Simulation summary

r²SCAN+rVV10 run on B4P3N [Imm2] (remark: doubtful: the cell and its end members may not have kept one structure) finished: energy relative to the composition-weighted average of BN and BP in their Fmm2 forms = 188.8 meV per atom